Calculations on OsRu₈As₆ (R-3) with SevenNet-0 (machine-learned potential) yield a transverse speed of sound in a polycrystal of 1.456 km/s and an elastic Debye temperature of 196.7 K.
With HSEsol, we obtain for the CsPb₂F₅(100) surface (I4/mmm) (7.1 Å slab) (remark: doubtful: the cell's symmetry or starting geometry may have kept it from a lower structure) an electron affinity of 1.93 eV.